Mg7ZnO8 in Cmmm, nitrogen incorporated on the oxygen sublattice (site 2 of 4), 1 in 16; DFT-LDA; calculated largest spacing between adjacent energy levels near the Fermi level 3.291 eV; calculated energy gap between occupied and unoccupied states 0.000 eV